Simulation summary

At the DD-PBE0 on HSE06 geometries level, B on N's site next to Si on B's site in h-BN (P63/mmc) (at the measured lattice, charge 0, spin 1/2, about Cs symmetry, nucleus: N with 3 B at 1.45 to 1.46 Å, 3.18 Å from the atom with the most spin) shows an isotropic hyperfine parameter A_iso of ¹⁴N of 2.96 MHz, a dipolar hyperfine coupling T of ¹⁴N (A∥ = A_iso + 2T) of 0.95 MHz, a C_Q(¹⁴N) of -0.18 MHz and a Voronoi atomic spin population ρ of 0.017 electrons.

At the hybrid DFT (HSE06) level, the Hf_Al-Zr_Al complex in wurtzite AlN (charge 0, spin 1, about Cs symmetry, nucleus: N with 2 Al at 1.82 Å, 1 Hf at 2.10 Å and 1 Zr at 2.11 Å, 2.11 Å from the atom with the most spin) (remark: the ground state is unsure) shows an isotropic hyperfine parameter A_iso of ¹⁴N of -2.01 MHz, a dipolar hyperfine coupling T of ¹⁴N (A∥ = A_iso + 2T) of -1.14 MHz, a C_Q(¹⁴N) of -0.64 MHz, a η_Q of 0.58, a Voronoi atomic spin population ρ of 0.118 electrons and a s-projected spin magnetization within the atom's PAW sphere of -0.001 electrons.